face-centered cubic Co: calculated and measured properties

Young's modulus: calculated: SevenNet-l3i5 (machine-learned potential) 156.1 GPa; DFT-r2SCAN 276 GPa; DFT (LDA) 330.2 GPa; vdW-DF 209 GPa; r2SCAN+rVV10 284 GPa; vdW-DF-cx 289.4 GPa; DFT-PBEsol 301.8 GPa; LAK 240.8 GPa; PW91 258.8 GPa; DFT-PBE 263 GPa; PET-OMat-S (machine-learned potential) 244.9 GPa; MACE-MPA-0 (machine-learned potential) 270.4 GPa; optB88-vdW 259.3 GPa; optB86b-vdW 281.3 GPa | lab: 199.7 GPa (β (fcc), 298 K)